DFT results

Crystal  Symmetry  Theory  Result
C$_{2}$H$_{4}$F$_{2}$O$_{6}$Pb$_{2}$S$_{2}$  C2/c  r²SCAN+rVV10  nearest neighbours (H–C) 1.09 Å; nearest neighbours (O–S) 1.47 Å; nearest neighbours (Pb–O) 2.47 Å; nearest neighbours (Pb–F) 2.48 Å
Ca6Mg2Ir  Fm-3m  DFT-r2SCAN  nearest neighbours (Ca–Ir) 2.70 Å; nearest neighbours (Ca–Mg) 3.83 Å
C$_{6}$H$_{6}$BFO$_{2}$  P2$_{1}$/c  r²SCAN+rVV10  nearest neighbours (H–O) 0.97 Å; nearest neighbours (C–H) 1.08 Å; nearest neighbours (C–F) 1.36 Å; nearest neighbours (B–O) 1.37 Å; nearest neighbours (C–C) 1.38 Å
Cu2CmO4  I41/a  r²SCAN+U  nearest neighbours (Cu–O) 1.89 Å; nearest neighbours (Cm–O) 2.43 Å
YPm$_{3}$Cs$_{4}$S$_{8}$  R-3m  r²SCAN+rVV10  nearest neighbours (Y–S) 2.79 Å; nearest neighbours (Pm–S) 2.83 Å; nearest neighbours (Cs–S) 3.47 Å
4H-CrBaO$_{3}$  -  r²SCAN+U  nearest neighbours (Cr–O) 1.93 Å; nearest neighbours (Ba–O) 2.83 Å
PbCsAsS$_{4}$  P2$_{1}$  r²SCAN+rVV10  nearest neighbours (As–S) 2.16 Å; nearest neighbours (Pb–S) 2.96 Å; nearest neighbours (Cs–S) 3.47 Å
Mo$_{3}$TiAs$_{4}$  Pm  DFT-r2SCAN  nearest neighbours (Mo–As) 2.51 Å; nearest neighbours (Ti–As) 2.51 Å